Calculated properties

BEEF-vdW predicts that monoclinic NiC₂N₂SeS (No. 8) has an energy of formation of 0.20 eV/atom.
rVV10 predicts that triclinic ordered HgSe₀.₅S₀.₅ (No. 1) has an energy of formation of -0.17 eV/atom.
RPA@r2SCAN predicts that rhombohedral InKO₂ (No. 160) has an energy of formation of -1.82 eV/atom.
DFT (r2SCAN) predicts that tetragonal AlGa₃In₂P₆ (No. 115) has an energy of formation of -0.49 eV/atom.
optB86b-vdW predicts that IrPtGe (F-43m) has an energy of formation of -0.22 eV/atom.
DFT (r2SCAN) gives Co2Sn3 (P-3m1) an energy of formation of 0.17 eV/atom.
DFT (r2SCAN) gives cubic RhTi₃ (No. 223) an energy of formation of -0.44 eV/atom.
DFT (PBEsol) predicts that B4PAsSb2 (Pmm2) has an energy of formation of 0.17 eV/atom.
hybrid DFT (HSE06) gives trigonal ZnSbAs (No. 156) an energy of formation of 0.10 eV/atom.
rev-vdW-DF2 gives monoclinic Al₅Ir₃ (No. 10) an energy of formation of -0.55 eV/atom.
PBEsol+D3(BJ) predicts that trigonal Au₃RbSe₂ (No. 164) (remark: doubtful: it relaxed to a cell whose proportions differ from the given one's by over 8%) has an energy of formation of -0.28 eV/atom.
PET-MAD-S 1.6+D3(BJ) (machine-learned potential) predicts that cubic HfSrF₆ (No. 225) (Fm-3m starting geometry) has an energy of formation of -4.15 eV/atom.